{"formula": "beta-HfMo2O8", "sg": "C2/c", "xc": "r2SCAN, quasi-harmonic to first order", "mean linear thermal expansion coefficient at room temperature from r2SCAN [×10⁻⁶ K⁻¹]": 6.6, "linear thermal expansivity α averaged from 300 K to 1000 K using the r2SCAN meta-GGA [×10⁻⁶ K⁻¹]": 7.7, "r2SCAN-calculated mean Grüneisen constant at room temperature": 0.82, "thermal pressure coefficient αK_T at room temperature calculated with r²SCAN [MPa/K]": 1.91, "lab value": "HfMo2O8 (trigonal (α), P-31c): linear thermal expansion coefficient = 56.6 10⁻⁶/K (powder, along c, 298 to 973 K, X-ray diffraction)"}
{"formula": "Cu3VTe4", "sg": "P-43m", "case": "temperature: 600, bands: hse06, carriers: holes, doping: 19", "xc": "strained cells' stresses (r2SCAN)", "longitudinal elastic modulus (AMSET input) [GPa]": 61}
{"formula": "V2SiO4", "sg": "Fd-3m", "case": "temperature: 300", "xc": "r2SCAN+U", "r2SCAN+U BTE 4ph share of heat-carrying phonon scattering at room temperature [%]": 7.6, "MFP above which phonons contribute half of κ_L at room temperature from the Boltzmann transport equation with r²SCAN+U [nm]": 89.4}
{"formula": "Li2Ge2(AsO6)(AsO4)", "sg": "R3", "xc": "r2SCAN meta-GGA", "formation energy per atom [eV/atom]": -1.7}
{"formula": "BaLaY3Si3O13", "sg": "P6_3", "case": "(0001)-oriented surface", "xc": "r2SCAN meta-GGA", "γ_surf [J/m^2]": 0.7}
{"formula": "ordered Sr0.5Ca1.5AlSi3", "sg": "P-3m1", "xc": "isotropic Eliashberg theory in r2SCAN", "superconducting critical temperature T_c from the isotropic Eliashberg equations [K]": 3.3}
{"formula": "Na2PbNiO4", "sg": "P2/m", "case": "temperature: 300", "xc": "Boltzmann equation in r2SCAN+U", "r2SCAN+U average phonon linewidth-to-frequency ratio at room temperature [%]": 2.6, "off-diagonal share of the phonon thermal conductivity at room temperature in an r2SCAN+U BTE calculation [%]": 4.68}
{"formula": "La2MoO6", "sg": "I-42m", "xc": "r2SCANh", "net magnetic moment μ [Bohr magnetons per atom]": 0.0}
{"formula": "HfZnGa2", "sg": "P4/mmm", "case": "(211)-oriented surface", "xc": "r2SCAN meta-GGA", "E_vac − E_F [eV]": 4.1}
{"formula": "Pb2TiSnO6", "sg": "P4mm", "xc": "DD-r2SCANH with spin-orbit coupling", "calculated band-gap energy [eV]": 3.8}
{"formula": "Cs2NaNi3RhTe6", "sg": "R-3m", "case": "temperature: 300, bands: hse06, carriers: holes, doping: 19", "xc": "strained cells' stresses (r2SCAN+rVV10)", "longitudinal elastic modulus (AMSET input) [GPa]": 60}
{"formula": "HfZrON2", "sg": "Ibca", "xc": "r2SCAN meta-GGA", "net magnetic moment μ [Bohr magnetons per atom]": 0.0}
{"formula": "Sc3As2Te", "sg": "P6_3/mmc", "xc": "r2SCAN meta-GGA", "modulus of rigidity [GPa]": 56, "Young's modulus E [GPa]": 138}
{"formula": "Ba2AlNbO6", "sg": "Fm-3m", "case": "temperature: 300", "xc": "r2SCAN meta-GGA", "r2SCAN BTE lattice thermal conductivity along c at room temperature [W/(m K)]": 9.03}
{"formula": "HgTiO3", "sg": "R3c", "xc": "r2SCAN+rVV10", "formation energy per atom [eV/atom]": -2.2}
{"formula": "V2P2O7", "sg": "C2/c", "xc": "r2SCAN meta-GGA", "formation energy per atom [eV/atom]": -2.4}
{"formula": "K6MnZrTiO4F8", "sg": "C2/m", "xc": "r2SCAN+rVV10", "ρ_calc [g/cm^3]": 3.33, "signed distance to the hull of all other phases (positive above) [meV/atom]": 41, "cohesive energy of the solid [eV/atom]": 4.96}
{"formula": "Hf7Sn3O20", "sg": "P2/c", "xc": "HSE06 hybrid DFT", "net magnetic moment μ [Bohr magnetons per atom]": 0.0}
{"formula": "YAlB4", "sg": "Cmmm", "case": "(201)-oriented surface", "xc": "r2SCAN meta-GGA", "E_vac − E_F [eV]": 4.0}
{"formula": "Li2PdAg", "sg": "Fm-3m", "xc": "r2SCAN meta-GGA", "net magnetic moment μ [Bohr magnetons per atom]": 0.0}
{"formula": "Sn3Ta4O13", "sg": "R3", "case": "temperature: 300", "xc": "r2SCAN meta-GGA", "r2SCAN BTE lattice thermal conductivity along c at room temperature [W/(m K)]": 1.09}
{"formula": "Th2SnN2", "sg": "I4/mmm", "xc": "r2SCAN+rVV10, from the Fermi surface", "⟨ω_p⟩ [eV]": 4.14}
{"formula": "AuZn2", "sg": "P-62m", "xc": "r2SCAN meta-GGA", "bulk modulus [GPa]": 108}
{"formula": "Be2PO3N", "sg": "P21/m", "case": "temperature: 300", "xc": "Boltzmann equation in r2SCAN", "average κ_L at room temperature (BTE, r2SCAN) [W/(m K)]": 47.55, "minimum over directions of the r2SCAN lattice thermal conductivity (LTC) at room temperature [W/(m K)]": 25.7, "κ_L,max/κ_L,min at room temperature (r2SCAN, BTE)": 3.43, "mean fractional phonon linewidth at room temperature from r²SCAN Boltzmann transport calculations [%]": 0.80, "ratio of coherence conductivity κ_c to total lattice thermal conductivity κ_L at room temperature (BTE with the r2SCAN functional) [%]": 1.00}